Calculated properties

Formula; Space group; Theory; Hole eff. mass (directional harmonic avg.) [m0]
ordered Zr₀.₇₅Ti₀.₂₅Se₂; Cm; hybrid DFT (HSE06); 0.323